Crystal, Case, Method, Remark, Result
α-cristobalite SiO2(101) with 4.9 single silanols per nm², "band of the bend of OH bonded to Hf and Si (one mode per cell) at the reacting site after the step B-O-H* + HfCl4 → B-O-HfCl3* + HCl (earlier: BCl3 binds at O-H and loses Cl as HCl, then H2O replaces the grafted group's Cl with OH, releasing HCl (twice)), 1.6 nm² cell", rev-vdW-DF2, not checked against measurements; the product may have lower forms, "infrared intensity (per cell, field normal to the surface) 230 km/mol"
"InGaZnO₄ (amorphous, surface OH: 6.9 nm⁻²)", "band of the bend of OH bonded to Ga (mixed with the bend of OH bonded to Ga and Hf; the lower in wavenumber of 2 such; one mode per cell) at the reacting site after the step O-HfCl3* + H2O → O-HfCl2(OH)* + HCl (earlier: HfCl4 binds at O-H and loses Cl as HCl), 1.2 nm² cell", r2SCAN+rVV10, "not checked against measurements; one small patch, and a learned potential made the glass; other bonds also changed, which the equation doesn't show; the product may have lower forms", "infrared intensity (per cell, field normal to the surface) 0.3 km/mol"
"hydroxylated monoclinic HfO2(-111), with 2.3 terminal OH and 2.3 bridging OH per nm²", "band of the skeletal bend at Mo bonded to three Cl and three O (mixed with the skeletal bend at Hf bonded to Cl and six O; one mode per cell) at the reacting site after the step O-H* + MoOCl4 → O-MoOCl3* + HCl, 1.3 nm² cell", r2SCAN+rVV10, "not checked against measurements; other bonds also changed, which the equation doesn't show; the product may have lower forms", "infrared intensity (per cell, field normal to the surface) 0.3 km/mol"
"Mo(110), with half a layer of O in threefold hollows (2×1)", "band of the N-N stretch of NH2 bonded to Mo and N (mixed with the wag of NH2 bonded to Mo and N; one mode per cell) at the reacting site after the step N2H4 → NHNH2* + H* (N2H4 dissociates at a bond to H), 1.1 nm² cell", DFT (PBEsol), not checked against measurements; the product may have lower forms, "infrared intensity (per cell, field normal to the surface) 21 km/mol"
β-Si₃N₄(0001) with 6.0 NH₂/nm² and 6.0 NH/nm², "band of the antisymmetric Si-N stretch of N bonded to two C and Si (mixed with the symmetric N-C stretch of CH3 bonded to N; one mode per cell) at the reacting site after the step N-H* + SiMe2(NMe2)2 → N-SiMe(NMe2)2* + CH4, 1.5 nm² cell", r2SCAN+rVV10, not checked against measurements; the product may have lower forms, "infrared intensity (per cell, field normal to the surface) 0.4 km/mol"
bare p(2x2) Ge(100) slab with buckled Ge–Ge dimers, "band of the antisymmetric N-C stretch of CH3 bonded to N (mixed with the rock of CH3 bonded to N; the lower in wavenumber of 2 such; one mode per cell) at the reacting site after the step Hf(NMe2)4 → Hf(NMe2)3* + NMe2*, 1.3 nm² cell", DFT (PBEsol), "not checked against measurements; another conformer than in r2SCAN+rVV10; the product may have lower forms; rough, from few k-points", "infrared intensity (per cell, summed over both in-plane directions) 2.8 km/mol"
otherwise H-covered Si(111), "band of the bend of SiH bonded to three Si (2 modes per cell) at the reacting site after the step Si2H6(g) → Si2H5* + H* (at two neighbouring top atoms (bare Si and bare Si)), 1.2 nm² cell", DFT (PBEsol), "not checked against measurements; the product may have lower forms; rough, from few k-points", "infrared intensity (per cell, summed over both in-plane directions) 650 km/mol"
hydroxylated α-Al₂O₃(0001) with a bridging OH density of 15.3 nm⁻², "band of the rock of CH3 bonded to N (mixed with the bend of OH bonded to two Al; antisymmetric N-C stretch of CH3 bonded to N; the 2nd highest in wavenumber of 3 such; 2 modes per cell) at the reacting site after the step O-H* + SiMe2(NMe2)2 → O-SiMe2(NMe2)* + HNMe2, 1.4 nm² cell", r2SCAN+rVV10, not checked against measurements; the product may have lower forms, "infrared intensity (per cell, field normal to the surface) 2.6 km/mol"